According to PET-MAD (a learned potential), C hopping along NH(for O)-Si⁴⁺-O at a Si(001)/SiO2 interface, model A (around 28: Si-O-Si 148° and 148°) has a reaction energy of the hop of 0.977 eV and a migration barrier of 2.48 eV.
According to PET-MAD (a learned potential), Te hopping along Si³⁺-Si³⁺-SiH2(for O) at a Si(110)/SiO2 interface, model H (entry 10: Si-Si 2.32 Å, Si-O-Si 122°) has a reaction energy of the hop of -0.868 eV and a migration barrier of 2.12 eV.
At the HSE06 (CP2K, on relaxed structures) level, S diffusion along Si⁴⁺–O–Si⁴⁺ in a-SiO2 (model A, crossing 28, ∠Si–O–Si = 140°) shows a reaction energy of the hop of 0.231 eV and a migration barrier of 0.753 eV.
At the HSE06 level, S hopping along O-Si⁴⁺-NH(for O) in amorphous SiO2, model A (around 28: Si-O-Si 126° and 147°) shows a reaction energy of the hop of -0.969 eV and a migration barrier of 2.95 eV.
At the PET-MAD (a learned potential) level, B hopping along Si²⁺-N(for O)-Sn(for Si⁴⁺) at a Si(001)/SiO2 interface, model B (across 32: Si-O-Si 168°) at +7.5% strain shows a reaction energy of the hop of -0.511 eV and a migration barrier of 0.91 eV.
According to PET-MAD (a learned potential), lithium diffusion via the O–Si⁴⁺–O path around site 30 (∠Si–O–Si = 153° and 157°) in Si(001)/SiO2 interface model B with a net charge of +1 has a reaction energy of the hop of -0.214 eV and a migration barrier of 0.31 eV.
At the PET-MAD (a learned potential) level, H hopping along Ge(for Si³⁺)-Si³⁺-S(for O) at a Si(110)/SiO2 interface, model H (entry 10: Si-Si 2.32 Å, Si-O-Si 122°) at +3.0% strain shows a reaction energy of the hop of -0.513 eV and a migration barrier of 0.851 eV.
At the HSE06 (VASP, on relaxed structures, arrangements: 3) level, the Si⁰–Si³⁺–O diffusion step of silicon at the interface between (110)-oriented silicon and SiO2 (structural model D, entry 18, 2.36 Å Si–Si separation, 129° Si–O–Si angle) shows a reaction energy of the hop of 0.499 eV and a migration barrier of 1.59 eV.
According to PET-MAD (a learned potential), O hopping along Ge(for Si⁰)-Si²⁺-O at a Si(001)/SiO2 interface, model B (entry 30: Si-Si 2.37 Å, Si-O-Si 143°) at +3.0% strain has a reaction energy of the hop of 4.70 eV and a migration barrier of 4.88 eV.
According to HSE06, Si(110)/SiO2 interface model A at -1.2% strain with N migrating along NH-Si(IV)-NH around site 19 (NH substituted for both O atoms, Si-O-Si angles 139° and 147°) has a reaction energy of the hop of -0.196 eV and a migration barrier of 2.48 eV.
According to HSE06, B hopping along Si²⁺-N(for O)-Ge(for Si⁴⁺) at a Si(001)/SiO2 interface, model B (across 32: Si-O-Si 168°) at +7.5% strain has a reaction energy of the hop of -0.356 eV and a migration barrier of 2.32 eV.
According to PET-MAD (a learned potential), Ge hopping along Si⁰-Si²⁺-O at a Si(001)/SiO2 interface, model A (entry 40: Si-Si 2.36 Å, Si-O-Si 144°) at +0.6% strain has a reaction energy of the hop of -0.491 eV and a migration barrier of 0.935 eV.
At the PET-MAD (a learned potential) level, the elementary diffusion step of carbon along O–Si(IV)–O at the SiO2/Si(001) interface with -4.0% applied strain (model A, around site 31, Si–O–Si bridge angles 161° and 148°) shows a reaction energy of the hop of 0.491 eV and a migration barrier of 1.57 eV.
According to r2SCAN (VASP, on a learned potential's structure), O-to-O hopping of Ga around Si⁴⁺ in model A of the Si(001)–SiO2 interface (site 30, Si–O–Si = 161° and 154°) has a reaction energy of the hop of 0.286 eV and a migration barrier of 0.286 eV.
At the PET-MAD (a learned potential) level, H hopping along Si³⁺-Si³⁺-S(for O) at a Si(110)/SiO2 interface, model H (entry 10: Si-Si 2.32 Å, Si-O-Si 122°) at +3.0% strain shows a reaction energy of the hop of 0.0199 eV and a migration barrier of 1.60 eV.
At the PET-MAD (a learned potential) level, the interfacial B hop in entry 3 (rough Si(001)/SiO2, path Si(0)-Si(+2)-O, r(Si-Si) = 2.34 Å, θ(Si-O-Si) = 128°) shows a reaction energy of the hop of -1.70 eV and a migration barrier of 0 eV.
According to PET-MAD (a learned potential), H hopping along O-Si⁴⁺-O in amorphous SiO2, model C (around 60: Si-O-Si 131° and 129°) has a reaction energy of the hop of -0.274 eV and a migration barrier of 1.65 eV.
According to PET-MAD (a learned potential), O hopping along Si³⁺-Si³⁺-O at a Si(001)/SiO2 interface, model B (entry 1: Si-Si 2.26 Å, Si-O-Si 123°) at +5.0% strain has a reaction energy of the hop of 5.19 eV and a migration barrier of 5.67 eV.
At the PET-MAD (a learned potential) level, a single Ge migration step along the Si⁰–C–CH2 linkage (C and CH2 occupying the Si¹⁺ and O positions, respectively) at the interface of SiO2 with (110) silicon, under an applied strain of +0.2% (structural model A, entry 46, 2.36 Å Si–Si bond, 146° Si–O–Si angle) shows a reaction energy of the hop of -0.578 eV and a migration barrier of 1.50 eV.
At the PET-MAD (a learned potential) level, O migration along Si²⁺–CH2–Si⁴⁺ (CH2 replacing O) at a thick Si(001)/SiO2 interface (model F, across 25, ∠Si–O–Si = 159°) shows a reaction energy of the hop of -0.0597 eV and a migration barrier of 1.81 eV.
At the PET-MAD (a learned potential) level, O migrating along Ge-CH2-Si⁴⁺ (Ge substituting for Si⁴⁺ and CH2 for O) in amorphous SiO2 containing an oxygen vacancy (across 37, Si-O-Si bond angle 147°) shows a reaction energy of the hop of -0.937 eV and a migration barrier of 2.42 eV.
At the PET-MAD (a learned potential) level, Sb diffusion along the Si³⁺-Si³⁺-O path at the Si(001)/SiO2 interface (model B, entry 2, Si-Si bond length 2.26 Å, Si-O-Si bond angle 125°) shows a reaction energy of the hop of 0.998 eV and a migration barrier of 1.27 eV.
According to PET-MAD (a learned potential), Be hopping along Si⁰-Si¹⁺-O at a Si(111)/SiO2 interface, model E (entry 21: Si-Si 2.38 Å, Si-O-Si 127°) at -1.5% strain with charge +1 has a reaction energy of the hop of -1.32 eV and a migration barrier of 0.0337 eV.
At the PET-MAD (a learned potential) level, the interfacial Al hop in entry 27 (rough Si(001)/SiO2, path Si(0)-Si(+2)-O, r(Si-Si) = 2.45 Å, θ(Si-O-Si) = 142°) shows a reaction energy of the hop of -0.877 eV and a migration barrier of 0.245 eV.